- Ba3O9Ti2Zr (space group Cmmm), ε_biax = -1.6% in the (001) plane: revTPSS calculated VBM–CBM gap 2.2 eV
- W3S4Se2, sheet: PBEsol calculated VBM–CBM gap 1.9 eV
- CrVBi2 (space group P-3m1), +1.6% biaxial strain in the (0001) plane, other dimensions held: PBEsol calculated VBM–CBM gap 0.0 eV
- AgCr2CuSe4 (space group Cm), ε_biax = +3% in the (001) plane: r2SCAN calculated VBM–CBM gap 0.2 eV
- cuprite Cu2O, ε_biax = +2.4% in the (001) plane: HSEsol calculated VBM–CBM gap 1.9 eV; vs lab value: unstrained Cu2O (cuprite, Pn-3m): band gap 2.1 eV
- wurtzite AlN (space group P63mc), (0001) biaxial strain, ε∥ = +3%, ε⊥ = 0: PBEsol calculated VBM–CBM gap 3.5 eV; vs lab value: unstrained AlN (adamantine, P63mc): band gap 6.2 eV (300 K)
- PbAl2ZrO6 (space group I-42m): PBEsol calculated VBM–CBM gap 1.9 eV
- KLaO6Ti2 (space group P4/mmm): PBEsol calculated VBM–CBM gap 1.8 eV
- HfN4Zr3 (space group P-3m1), under 12 GPa pressure: r²SCAN+rVV10 calculated VBM–CBM gap 0.0 eV
- ZrO2 (space group P42/nmc): HSE06@PBE calculated VBM–CBM gap 6.1 eV; vs lab value: band gap 5.8 eV (tetragonal)
- HfO8Ti2Zr (space group Pmm2): B3LYP+D3(BJ) calculated VBM–CBM gap 4.1 eV
- C15 V2Zr: PBE calculated VBM–CBM gap 0.0 eV; vs lab value: band gap 0 eV (a metal, no gap)
- C2InSc6Zn (space group P4/mmm), in the unit cell of Lu6ZnInC2: PBE calculated VBM–CBM gap 0.0 eV
- Sc2O3 (space group R-3c), -1% uniaxial strain along [0001]: HSE06 calculated VBM–CBM gap 6.0 eV; vs lab value: unstrained Sc2O3 (Ia-3): band gap 5.9 eV (single crystal)
- SnF4 (space group P2/c): PBE0 calculated VBM–CBM gap 6.3 eV
- Hf3O8Sn (space group C222): HSE06@PBE calculated VBM–CBM gap 5.9 eV